Calculated properties

Formula & Space group & Functional & E$_{f}$ [eV atom⁻¹] \\
\hline
YNb2Pd9 & I4/mmm & r²SCAN & -0.6 \\
FeNpO4 & P21/c & r2SCAN+U & -2.5 \\
monoclinic Cl$_{8}$Ga$_{2}$Ni & C2/c & r2SCAN+U+rVV10 & -1.2 \\
rhombohedral La$_{8}$S$_{3}$SeTe$_{4}$ & R$\bar{3}$m & r2SCAN+rVV10 & -2.1 \\
tetragonal Mn$_{2}$RuTa$_{3}$ & P4/mmm & r²SCAN & -0.2 \\
tetragonal LaNiP$_{2}$V & I$\bar{4}$m2 & r²SCAN & -1.1 \\
orthorhombic CaGa$_{5}$Pd$_{3}$ & Cmcm & r²SCAN & -0.5 \\
tetragonal CaCo$_{8}$La$_{3}$P$_{8}$ & P4/mmm & r²SCAN & -1.0 \\
CaUI6 & C2/c & r2SCAN+rVV10 & -1.4 \\
monoclinic C$_{6}$H$_{12}$ClNO$_{3}$ & P2$_{1}$ & r2SCAN+rVV10 & -0.5 \\
monoclinic BaF$_{8}$Mn$_{2}$Zn & P2/m & r2SCAN+U & -3.1 \\
C4H6AgN3O3S & P-1 & r2SCAN+rVV10 & -0.1 \\
rhombohedral CaCu$_{2}$Ga$_{4}$Ni & R$\bar{3}$m & r²SCAN & -0.3 \\
Rb2NaNpF6 & P-1 & r²SCAN & -3.4 \\
tetragonal CaMg$_{3}$Rh$_{4}$ & P4/mmm & r²SCAN & -0.4 \\
cubic Br$_{6}$Cs$_{2}$MgPb & Fm$\bar{3}$m & r2SCAN+rVV10 & -1.7 \\